According to r2SCAN, ZrTiO4 [P2/c] has an electrons per atom (filled shells, Zr 4d) of 1.7, a band centre from the valence band top (filled shells, Zr 4d) of -3.27 eV, an electrons per atom (filled shells, Ti 3d) of 1.9, a band centre from the valence band top (filled shells, Ti 3d) of -3.10 eV, an electrons per atom (filled shells, O 2p) of 4.9 and a band centre from the valence band top (filled shells, O 2p) of -2.31 eV. At the r2SCAN level, Rh₂Zn₅ [Pbam] shows a mean interband ε2 from 800 to 2500 nm of 16. At the r2SCAN level, Ho₃In₅ [Cmcm] shows an absorption of a small sphere in water (400 to 700 nm) of 16 μm²/μm³ and an absorption of a small sphere in water (700 to 1350 nm) of 5.3 μm²/μm³. According to r2SCAN, Na3Sc2SbSe6 [C2/m] has an energy of formation of -1.5 eV per atom. According to r²SCAN+rVV10, RbSSe₂Sn [P1̄] has a bulk modulus of 21 GPa. At the r2SCAN level, AlHf₃Mn₈ [P3m1] shows an electrons per atom (filled shells, Hf 5d) of 3.3, a band centre from the Fermi level (filled shells, Hf 5d) of -2.01 eV, an electrons per atom (filled shells, Mn 3d) of 5.7, a band centre from the Fermi level (filled shells, Mn 3d) of -2.68 eV, an electrons per atom (filled shells, Al 3p) of 2.7 and a band centre from the Fermi level (filled shells, Al 3p) of -3.10 eV. At the r²SCAN+U shifted to the HSE06 gap level, CuMnO₁₂V₄ [C2] shows a calculated onset above band gap of 0.09 eV, an onset of direct absorption at 10 per μm of 1.91 eV, a direct absorption at 589 nm of 0.085 per μm and an efficiency of an ideal solar cell 0.5 μm thick by direct absorption of 13.0 %. At the r2SCAN level, GeInPt₂Sr [P4/nmm] shows a resistivity times mean free path along worst axis of 18.8 ×10⁻¹⁶ Ω m². According to r²SCAN+rVV10, MnSe₄Zr [C2/m] has a states at the Fermi level of 0.22 per eV per atom. According to r²SCAN+rVV10, AsLa₂Pt [Cmcm] has a bulk modulus of 78 GPa. According to r²SCAN+rVV10, AuBi₈Pt₃ [R3̄] has a permittivity at 633 nm (ε1) of -3.1 and a permittivity at 633 nm (ε2) of 33. According to r²SCAN+rVV10, C₈H₁₂O₂S [P2₁] has a calculated least direct gap of 4.67 eV. According to r2SCAN, Ta2Nb4Si5 [Ibam] has a permittivity at 633 nm (ε1) of 3.9 and a permittivity at 633 nm (ε2) of 19. At the r²SCAN+rVV10 level, C12H18BrN4O3Re [P-1] shows an energy of formation of -0.3 eV per atom. According to r2SCAN, Y5SbS4 [Immm] has a reflectance (450 nm) of 16 %, a reflectance (550 nm) of 24 %, a reflectance (633 nm) of 57 % and a reflectance (650 nm) of 62 %. According to r2SCAN, HNpPPt [P3m1] has an interband ε2 (3 eV) of 12 and an interband ε2 (5 eV) of 8.4. According to r2SCAN, AlHf₂Ni₂ [Cmmm] has a mean Bader basin volume (Hf) of 14.9 Å³, a mean Bader basin volume (Ni) of 17.6 Å³ and a mean Bader basin volume (Al) of 15.4 Å³. At the r²SCAN+rVV10 level, BrCl₃Re [C2/m] shows a net moment of 0.0 μB per atom. At the r2SCAN level, C₂SnZr₄ [Cmcm] shows an electrons per atom (filled shells, C 2p) of 3.3 and a band centre from the Fermi level (filled shells, C 2p) of -2.92 eV. At the r2SCAN level, AgLaSrZn [F4̄3m] shows an electrons per atom (filled shells, Zn 3d) of 10 and a band centre from the Fermi level (filled shells, Zn 3d) of -7.18 eV. According to r2SCAN, Mg₂Rh₄Si₃ [Cmce] has a colour CIELAB (L*) of 75, a colour CIELAB (a*) of 3, a colour CIELAB (b*) of 1 and a colour CIELAB (C*) of 3. At the r²SCAN+rVV10 level, Th2AsI2 [P-3m1] shows a volume of 34 Å³ per atom. According to r²SCAN+rVV10, Ag₂As₂Cs₃Rb [Pm] has an electron mass (along b) of 0.32 m_e, an electron mass (at 15° from the normal to the bc plane) of 0.48 m_e and an electron mass (at 15° from c) of 0.53 m_e. At the r2SCAN level, Mg14AlSb [P-6m2] shows a states at the Fermi level per eV per atom of its element (Al 3p) of 0.51, a states at the Fermi level per eV per atom of its element (Sb 5s) of 0.014 and a states at the Fermi level per eV per atom of its element (Sb 5p) of 0.26.